Computed values

| compound | symmetry | case | theory | volume [A^3/atom] |
|---|---|---|---|---|
| RuBi2 | Pnnm | - | r2SCAN meta-GGA | 24 |
| hexagonal Mg2ZnO3 | P-6m2, hexagonal | - | SevenNet-l3i5 (machine-learned potential) | 12 |
| orthorhombic Pb3HfZr2O9 | Cmmm, orthorhombic | - | GGA-PBEsol | 14 |
| orthorhombic Si2P2O | Cmc2_1, orthorhombic | -2% (001) biaxial strain | GGA-PBE | 18 |